Computed values

crystalline InGaZnO$_4$ (R3m) at a substitutional Sc doping level of 3.1×10²¹/cm³ (In-site fraction 25%), crystal with Ga and Zn in separate layers, periodic array of neutral dopants, at the undoped r2SCAN lattice, no spin-orbit coupling; HSE06 on r2SCAN geometries (remark: not checked against measurements); free-carrier-to-dopant ratio n$_{free}$/N$_{dop}$ (carriers in host bands) 0.00; calculated bandgap of the undoped material 2.996 eV; calculated doped-supercell band gap (filled to empty bands, sampled k-points) 3.276 eV
Ni incorporated at one Si lattice site lying 4.2 Å under the mixed Ru/Si termination of CsCl-type RuSi(110); r2SCAN+rVV10 on rescaled rev-vdW-DF2 geometries (remark: the same calculation in rev-vdW-DF2 missed its lab check on pure metals); substitutional formation energy referenced to ferromagnetic solid Ni and to solid Si 1.47 eV